{"compound": "K2CuVS4", "space_group": "Fddd", "system": "(100) surface, 5.3 Å film", "method": "HSEsol", "largest spin moment on one atom [μB]": 1.816}